{"formula": "α-AlF3 (01-12) surface with one additional AlF3 unit on it", "case": "ligand transfer F* + BCl3 → Cl* + BFCl2, which hands Cl to the added Al atom (originally bonded to 5 F), 1.92 nm² supercell", "xc": "transition-state theory on ωB97M-V//r²SCAN+rVV10", "remark": "r2SCAN+rVV10 missed its lab check on barriers; a higher saddle may lie on the way; much of the barrier may be the way back from a partly reacted state; the barrier may be largely the molecule's release from another site", "log10(rate/s⁻¹) per free site, from the gas at 1 Torr and 150 °C": -1.4, "log10(rate/s⁻¹) per free site, from the gas at 1 Torr and 250 °C": -0.9, "log10(rate/s⁻¹) per free site, from the gas at 1 Torr and 350 °C": -0.6, "log10 of the surface reaction rate constant in s⁻¹ at 150 °C, from the adsorbed state": -0.9, "log10 of the surface reaction rate constant in s⁻¹ at 250 °C, from the adsorbed state": 1.8, "log10 of the surface reaction rate constant in s⁻¹ at 350 °C, from the adsorbed state": 3.7}
{"formula": "clean Cu(111)", "case": "inhibitor layer of N,N-dimethylaniline (bound by PhNMe2 → C8H10N* + ½ H2), surface cell area 1.48 nm²", "xc": "rev-vdW-DF2//r²SCAN+rVV10", "remark": "r2SCAN+rVV10 missed its lab check on layers' densities and losses; the full layer is unfavourable at 200 °C and 100 Pa; this layer may not form", "stepwise reaction energy per added molecule for a coverage increase from 1.3 to 2 molecules/nm² [eV]": 0.02, "stepwise reaction energy per added molecule for a coverage increase from 2 to 2.7 molecules/nm² [eV]": 0.32}
{"formula": "A-type La2O3", "case": "cadmium-for-lanthanum substitution (Cd_La), chemical potentials referenced to the elemental phases", "xc": "rev-vdW-DF2 with HSE06 band edges", "remark": "not checked against measurements", "defect formation enthalpy with the Fermi energy at midgap [eV]": 6.02, "stable charge state q at midgap EF [e]": -1}
{"formula": "gaseous IrCp(thf)⁻", "case": "quartet, in loosely held pieces, anion of: (cyclopentadienyl)(tetrahydrofuran)iridium", "xc": "ωB97X-D3(BJ)", "remark": "a ground state's spin is unsure", "closest Ir-C distance [Å]": 2.265, "interatomic distance d(Ir-O) [Å]": 4.501}
{"formula": "Y on Te's site in free-standing monolayer 2H-MoTe2", "xc": "HSE06", "remark": "a lower bound, as the guest's own compounds aren't counted; not checked against measurements", "uncharged-defect formation energy (Mo-rich, μ_Y from bulk hcp Y) [eV]": 0.47, "uncharged-defect formation energy (Te-rich, μ_Y from bulk hcp Y) [eV]": 0.97}
{"formula": "Ge vacancy (V_Ge) near the interface of a coherent Si0.75Ge0.25 film on Si(001)", "case": "4.9 angstroms inside the Si0.75Ge0.25 from interface 1, at a site with 1 Ge and 3 Si bonds", "xc": "HSE06", "remark": "one site in one model; this method missed its lab check", "defect transition level above the valence band of Si0.75Ge0.25 for charge 0 → -1, without lattice relaxation after the transition [eV]": 0.69, "lattice relaxation energy following the vertical 0 → -1 transition [eV]": 0.18, "defect transition level above the valence band of Si0.75Ge0.25 for charge -1 → 0, without lattice relaxation after the transition [eV]": 0.33, "lattice relaxation energy following the vertical -1 → 0 transition [eV]": 0.18, "ΔQ between the relaxed geometries of charge states 0 and -1 [amu^½ Å]": 3.1}
{"formula": "O vacancy with added N near the amorphous HfO2/amorphous InGa3Zn2O8 interface", "case": "at a depth of 0.1 Å in amorphous HfO2 from interface 2", "xc": "HISS", "remark": "one site in one model; the glass itself may hold the carrier; includes a wider rearrangement of the stack; the same calculation in HSE06 missed its lab check", "defect level (+1/-1) above EV of a-InGa3Zn2O8 [eV]": 2.98}
{"formula": "the gas-phase reaction ZrCp(NMe2)3 + H2O → ZrCp(NMe2)2(OH) + HNMe2", "xc": "transition-state theory on CCSD(T)//PBE0-D3(BJ)", "remark": "not checked against measurements; the reactants first form a complex; the barrier from the reactants' complex may be much higher", "log10 of the pseudo-first-order rate constant in s⁻¹ at 100 Pa of co-reactant and 200 °C": 2.0, "log10 of the pseudo-first-order rate constant in s⁻¹ at 100 Pa of co-reactant and 300 °C": 1.9, "log10 of the pseudo-first-order rate constant in s⁻¹ at 100 Pa of co-reactant and 400 °C": 1.9}
{"formula": "Cr-doped wurtzite AlN with Cr on 33.3% of cation sites", "case": "zero stress, one Al32Cr16N48 SQS supercell, coherent switching path through the planar layered-hexagonal structure", "xc": "r²SCAN+rVV10", "remark": "a structure has almost no gap, so the k-mesh may be too coarse; an electronic state is unsure", "theoretical VBM–CBM gap (at the transition state) [eV]": 0.04}
{"formula": "isolated neutral Ge–Ir atom pair", "case": "lowest electronic state found, head-on collision, vs. center-of-mass energy", "xc": "scalar-relativistic LDA", "remark": "not checked against measurements; lacks spin-orbit coupling, which matters here", "minimum interatomic separation R_min in a collision at 1 eV [Å]": 1.662, "minimum interatomic separation R_min in a collision at 3 eV [Å]": 1.620, "minimum interatomic separation R_min in a collision at 10 eV [Å]": 1.515, "minimum interatomic separation R_min in a collision at 30 eV [Å]": 1.353, "minimum interatomic separation R_min in a collision at 100 eV [Å]": 1.124}
{"formula": "hydroxyl-covered β-Ga2O3(010) (terminal OH: 5.8/nm², bridging OH: 5.8/nm²) after an uptake of 4.4 HCl/nm²", "case": "removal of one surface atom as H2O(g), 1.37 nm² supercell", "xc": "RPBE//r²SCAN+rVV10", "remark": "not checked against measurements; an upper bound", "removal energy at the easiest site found, with any ligands taken from the surface [eV]": 0.08}
{"formula": "monoclinic HfO2", "case": "magnesium hopping between interstitial positions, path: the lowest for long-range travel within one plane, charge +2", "xc": "PBEsol", "remark": "a rival form or path lies close; not checked against measurements", "lowest eigenvalue of the saddle-point elastic dipole tensor relative to the orientation-averaged ground state (positive for lattice expansion) [eV]": 8.3, "intermediate principal component of the activation elastic dipole, saddle point minus orientation-averaged ground state (positive if it expands the crystal) [eV]": 14.4, "highest principal value of the activation elastic dipole tensor (saddle point minus orientation-averaged ground state, positive for expansion) [eV]": 19.4}
{"formula": "N on O's site in amorphous In-Ga oxide (In:Ga = 3:1)", "case": "at an O site originally bonded to Ga at 1.95 Å, In at 2.14 Å, In at 2.26 Å, In at 2.45 Å, Fermi level at the conduction band minimum, against ½N2 and ½O2", "xc": "HISS", "remark": "a learned potential made the glass; not checked against measurements, and a related check on crystals missed; one site in one model", "formation energy in charge state +1 [eV]": 6.23, "formation energy in charge state -1 [eV]": 4.04}
{"formula": "HCOO adsorbed on Ru(0001) precovered with 0.6 cymene per nm²", "case": "1.59 nm² cell, cymene: p-cymene", "xc": "r²SCAN+rVV10//rev-vdW-DF2", "remark": "the same calculation in rev-vdW-DF2 missed its lab check on clean surfaces", "ΔEf (vs. H2O(g), CH4(g), H2(g)) [eV]": 0.71}
{"formula": "4H-SiC", "case": "silicon-on-carbon antisite defect (Si_C), minimum-energy configuration at every charge state", "xc": "DD-r²SCAN", "remark": "not checked against measurements", "lowest eigenvalue of the elastic dipole tensor in charge state 0 (positive for lattice expansion) [eV]": 22.8, "middle principal value of the elastic dipole tensor Pij at q = 0 (positive = expands the crystal) [eV]": 22.8, "largest principal value of the elastic dipole tensor in charge state 0 (positive for lattice expansion) [eV]": 23.2}
{"formula": "diamond cubic Si", "sg": "Fd-3m", "case": "B on Si's site next to N on Si's site, in its lowest form at each charge", "xc": "HSE06", "change in defect formation energy at -1.5% volumetric strain under hydrostatic deformation, charge state -1, Fermi level at the VBM [meV]": -294, "change in defect formation energy at +1.5% volumetric strain under hydrostatic deformation, charge state -1, Fermi level at the VBM [meV]": 278, "change in defect formation energy at -2% biaxial strain in the (001) plane, most favorable orientation, charge state -1, Fermi level at the VBM [meV]": -622, "strain-induced shift in formation energy for the lowest-energy defect orientation, uniaxial stress along [110], -1% strain, q = -1, EF = E_VBM [meV]": -266, "strain-induced shift in formation energy for the lowest-energy defect orientation, uniaxial stress along [110], +1% strain, q = -1, EF = E_VBM [meV]": -11}
{"formula": "AlN", "case": "sodium-for-aluminum substitution (Na_Al), charge -2, defect conc. 1E20 cm-3, w/o free-carrier scattering", "xc": "PBEsol (partly with r²SCAN force constants) + T-matrix and Boltzmann transport", "remark": "the same calculation in r2SCAN missed its lab check on dopants that give free carriers; the defect's scattering is probably a little low", "phonon thermal conductivity normal to the c-axis at 300 K [W/(m K)]": 163, "c-axis lattice thermal conductivity κL at 300 K [W/(m K)]": 150}
{"formula": "SiC (polytype 4H, P63mc) with 7.6×10²⁰ cm⁻³ of Al impurities at 1.56% occupancy of the C sublattice", "case": "dopants: neutral and periodic, site: hexagonal, neighbors: 4 Si, lattice: undoped r2SCAN, site symmetry: 3m, SOC: off", "xc": "HSE06 on r²SCAN geometries", "remark": "not checked against measurements; another form is close in energy, and other methods may prefer it; one dopant per cell can't show mixed charge states", "no. of free carriers per dopant (host conduction or valence band)": 0.00}
{"formula": "Mg and Nb co-doped wurtzite GaN (4.17% and 2.08% of cation sites, respectively)", "case": "unstressed, disorder represented by a single Ga45Mg2NbN48 quasirandom cell", "xc": "r²SCAN+rVV10", "remark": "not checked against measurements", "squared thickness-mode coupling factor k_t² [%]": 2.0}
{"formula": "amorphous InGaZnO4 with a low mass density of 5.53 g cm⁻³", "case": "H atom (neighbours Ga at 1.67 Å (which has 4 O), Ga at 1.97 Å (4 O); nearest O at 2.48 and 2.58 Å) at interstitial H (charge -1; as H on metal; nearest metals Ga at 1.7 Å, Ga at 2.0 Å, Zn at 2.9 Å, Ga at 2.9 Å and Ga at 3.4 Å)", "xc": "r²SCAN", "remark": "such values missed their lab check, which had only other elements; a learned potential made the glass; usually not the lowest form at this charge; includes a lasting rearrangement of the glass", "electric quadrupole coupling constant C_Q of the ²H nucleus [MHz]": 0.068, "electric field gradient asymmetry parameter": 0.02}
{"formula": "alpha-quartz SiO2", "sg": "P3_221", "case": "aluminum-for-silicon substitution paired with interstitial copper (Al_Si–Cu_i), charge -1, spin 1/2, about C2 symmetry, nucleus: O with 2 Si at 1.61 to 1.62 Å, 3.36 Å from the atom with the most spin, mean of 2 alike", "xc": "PBEsol on HSE06 geometries", "remark": "this charge is never the stable one", "¹⁷O hyperfine coupling (Axx + Ayy + Azz)/3 [MHz]": -8.11, "¹⁷O dipolar hyperfine coupling T (A∥ = a_iso + 2T) [MHz]": -0.70, "¹⁷O nuclear quadrupole coupling e²Qq/h [MHz]": -5.25, "spin-up minus spin-down electron count in the atom's Voronoi cell [electrons]": 0.011}
{"formula": "amorphous oxide of In and Ga in the atomic ratio 1:5", "case": "O atom (bonded to 1 In and 2 Ga at 1.86 to 2.05 Å), quenched sample no. 1, free of defects", "xc": "r²SCAN with semicore states", "remark": "such values missed their lab check; a learned potential made the glass", "nuclear quadrupole coupling constant C_Q of ¹⁷O [MHz]": 5.58}
{"formula": "antipolar Pbca phase of HfO2 with Ca substituted on 3.12% of the cation sites and 1.56% of the O sites vacant for charge compensation", "case": "polar-phase (111) in-plane lattice, ε∥ = -1%, this phase in its lowest-energy epitaxial orientation, single quasirandom Hf31CaO63 supercell", "xc": "r²SCAN+rVV10", "Ca effective coordination number": 5.9, "mean interatomic distance from Ca to its bonded neighbors [Å]": 2.289, "Hf effective coordination number": 6.7, "mean interatomic distance from Hf to its bonded neighbors [Å]": 2.125, "O effective coordination number": 3.4, "mean interatomic distance from O to its bonded neighbors [Å]": 2.126}
{"formula": "regular Si atom (as a self-trapping site) near the interface of monoclinic HfO2(001) on amorphous SiO2", "case": "layer: amorphous SiO2, distance from interface 1: 0.6 Å, bonded atoms: 4 O", "xc": "HISS", "remark": "one site in one model; includes a wider rearrangement of the stack; the carrier is trapped on other atoms nearby; the same calculation in HSE06 missed its lab check", "effective electron correlation energy, U_eff, of the defect in charge state -1 [eV]": -0.92}
{"formula": "polar Pca2₁ ZrO2 containing Sm on 18.8% of cation sites together with compensating O-site vacancies on 4.69% of O sites", "case": "unstressed, disorder represented by a single Zr26Sm6O61 quasirandom cell", "xc": "r²SCAN+rVV10", "remark": "the polar phase is strongly distorted", "volume per cation [Å3]": 35.24, "mean polar displacement of the anions from their fluorite sites [Å]": 0.166}
{"formula": "surface-bound CH3CCH on IrSi (011) in the b < a < c axis setting, Si-terminated", "xc": "rev-vdW-DF2", "remark": "this method missed its lab check", "adsorbate binding energy (negative = attractive) [eV]": -2.16, "reaction energy of formation from gaseous CH4 and gaseous H2 [eV]": 2.68}
{"formula": "cleavage of the CH2FCF–H bond in gas-phase CH2FCHF", "case": "parent molecule: 1,2-difluoroethyl radical", "xc": "B2GP-PLYP-D3(BJ)//ωB97X-D3(BJ)", "remark": "not checked against measurements", "energy required to break the bond at T = 0 K [eV]": 3.88}
{"formula": "grain boundary diffusion of Cr along the Σ7 (321)[-111] symmetric tilt boundary in fcc Au", "xc": "r²SCAN", "remark": "this method missed its lab check", "Q ∥ [-111] (incl. any defect formation) [eV]": 0.83}
{"formula": "inward hopping of F atoms at the stepped (321) facet of Mo", "case": "1.8 F nm⁻², initial state: lowest-energy site ≤ 2.15 Å deep, final state: lowest-energy site 2.15–4.3 Å deep", "xc": "BEEF-vdW + harmonic transition-state theory on rescaled rev-vdW-DF2 geometries and vibrations", "remark": "not checked against measurements; a host atom moved far off its site", "log₁₀[k(200 °C)/s⁻¹]": 4.4, "log₁₀[k(300 °C)/s⁻¹]": 5.8, "log₁₀[k(400 °C)/s⁻¹]": 6.8}
{"formula": "otherwise H-covered Si(110)", "case": "reaction SiH2Cl* → SiH* + HCl(g) (elimination from an adsorbed fragment; the group's Cl leaves with one of its own H atoms) at two bonded surface atoms (Ge-SiH2Cl and Ge-H), 1.25 nm² cell", "xc": "ωB97M-V//r²SCAN+rVV10 with a CCSD(T) cluster correction", "remark": "not checked against measurements", "reaction energy ΔEr to the isolated products [eV]": 3.04, "reaction energy to the adsorbed products, before desorption [eV]": 2.90, "desorption energy of the gaseous product [eV]": 0.13}
{"formula": "MoSi2", "sg": "I4/mmm", "case": "C11b structure, uniaxial tension along [101], all other stress components relaxed", "xc": "RPBE", "remark": "the same calculation in r2SCAN missed its lab check; in r2SCAN an instability sets in before the peak", "ideal tensile strength (ITS, first local maximum in true stress) [GPa]": 33.1}
{"formula": "BPSG with an atomic ratio B:P:Si = 3:2:14 (modeled as Si28B6P4O75)", "case": "reaction Si-O + NH3 → Si-NH2 + H-O of one molecule with one Si-O bond, one typical bond, r = 1.61 Å, θ(Si–O–Si) = 150°, nearest neighbors of attacked Si: 4 O, of leaving O: 2 Si", "xc": "rev-vdW-DF2 on r²SCAN+rVV10 geometries", "remark": "barely checked against measurements; the glass is a bond-switching model; other bonds change too; probably about 0.2 eV too low, to judge by coupled cluster on molecules; includes the molecule's move from another atom, where it may react more easily", "ETS − E(lowest state of the molecule beside the bond) [eV]": 2.12}